First-principles data

At the DFT (PBEsol) level, Ti3Si4C7 in #160 shows a bulk modulus of 195 GPa.
At the DFT (PBEsol) level, Ti4CoSi in #97 shows a bulk modulus of 150 GPa.
At the r2SCAN meta-GGA level, GaP in #136 shows a bulk modulus of 82 GPa. Experimentally, GaP (F-43m) has a bulk modulus of 88 GPa (293 K).
According to PET-OMat-S (machine-learned potential), AuZn2AlTe4 in #121 has a bulk modulus of 44 GPa.